First-principles data

BaCa<sub>2</sub>Ti<sub>3</sub>F<sub>18</sub> in Immm was studied in r²SCAN (remark: doubtful: the cell and its end members may not have kept one structure), where its mixing enthalpy with respect to Fm-3m BaTiF<sub>6</sub> and Fm-3m CaTiF<sub>6</sub> equals 18.13 meV per atom.